Calculated properties

c-In2O3, (111) plane strained biaxially by +0.75%
functional: HSE06
calculated band gap E_g: 2.52 eV
experiment: unstrained In2O3 (bixbyite, Ia-3): band gap 2.9 eV (direct)

Ag2SiSe3 (No. 14)
functional: HSEsol
calculated band gap E_g: 1.61 eV

Sc6BC (P2/m), +0.8% biaxial strain in the (001) plane
functional: N12
calculated band gap E_g: 0.00 eV

FeCo4Pt6Mn (No. 25)
functional: HSE06
remark: doubtful: it relaxed to a cell whose proportions differ from the given one's by over 8%
calculated band gap E_g: 0.00 eV

S8O (No. 29), P = 6 GPa
functional: HSE06+D3(BJ)
calculated band gap E_g: 2.86 eV

ScPt2Ge (No. 63)
functional: HSE03
calculated band gap E_g: 0.00 eV

Cs2GeCl5Br (No. 107), +3% uniaxial deformation along [001]
functional: DSH
calculated band gap E_g: 5.26 eV

PdPt3Ga8 (No. 221)
functional: PBEsol+SOC
calculated band gap E_g: 0.00 eV

In2WO6 (No. 12), using the Bi2WO6 cell parameters
functional: HSE06
calculated band gap E_g: 2.37 eV

GaSbSe (Cm), at 4 GPa
functional: DD-RSH-CAM
calculated band gap E_g: 1.30 eV

Rb2CdPb (Cmcm)
functional: PBE0
calculated band gap E_g: 0.85 eV

MgCdSn4O6 (No. 6), (001)-plane biaxial strain: +2%, cell clamped out of plane
functional: r2SCAN+D3(BJ)
calculated band gap E_g: 0.64 eV